Compound & Case & Theory & Bader charge of the P atom (in the top atomic layer (a covered site)) [e] & Bader charge of the P atom (in the top atomic layer (a threefold site)) [e] & Bader charge of the P atom (in the third atomic layer) [e] & Bader charge of the P atom (in the fifth atomic layer) [e] \\
\hline
H/GaN(000$\bar{1}$) & neutral P atom on N's site, θ_H = 0.75 ML, cell area 1.05 nm² & r²SCAN+rVV10 & -0.24 & -1.03 & -1.13 & -1.11 \\